## AuSn (P63/mmc), NiAs-type structure, in tension along [0001], other stresses relaxed
r2SCAN meta-GGA results
interatomic distance for the most elongated Au–Au neighbor pair under 0% tensile strain: 2.803 Å
interatomic distance for the most elongated Au–Au neighbor pair under 1% tensile strain: 2.831 Å
interatomic distance for the most elongated Au–Au neighbor pair under 2.5% tensile strain: 2.873 Å
interatomic distance for the most elongated Au–Au neighbor pair under 5% tensile strain: 2.943 Å
interatomic distance for the most elongated Au–Au neighbor pair under 6.2% tensile strain: 2.978 Å
interatomic distance for the most elongated Au–Au neighbor pair under 6.6% tensile strain: 2.990 Å